Computed values

With HSE06 on r2SCAN geometries, we obtain for a Zn atom (bonded to 4 O; to 5 O without the defect; 2.50 Å from the defect) at an O vacancy holding one H (charge -1; as H on metal; the missing O was bonded to 2 Ga and 1 Zn; nearest metals Ga at 1.9 Å, Zn at 2.5 Å, Ga at 2.9 Å, Ga at 3.1 Å and In at 3.6 Å) in a-InGaZnO4 (remark: such values missed their lab check; a learned potential made the glass; metals trap two of the electrons, and in HSE06 such forms are almost never as stable as charge +1; includes a lasting rearrangement of the glass) a zinc-67 quadrupolar coupling C_Q of 22.2 MHz.